At the r2SCAN+rVV10 level, trigonal KY2PaO6 (No. 164) shows a Wulff-shape surface energy Σγ_hkl A_hkl/ΣA_hkl of 0.82 J/m2, a Wulff area ratio A_{hkl}/A_total for the dominant form of 73 %, a flatness of the Wulff polyhedron of 1.16, an elongation of the equilibrium crystal shape of 1, a sphericity of the Wulff shape of 0.85 and a formation energy at a particle size of 5 nm of -3.499 eV atom⁻¹.
According to PBEsol, NbCoGe (F-43m) has an atomic volume of 15 Å³ per atom.
According to r2SCAN, rhombohedral Gd2Te2Se (No. 166) has a ρ_calc of 6.33 g/cm3, an energy above the lowest-energy combination of other phases of 101 meV per atom and an energy of cohesion of 4.74 eV atom⁻¹.
According to r2SCAN, cubic CaTeF6(210) (No. 225) has a specific surface energy of 0.3 J/m2.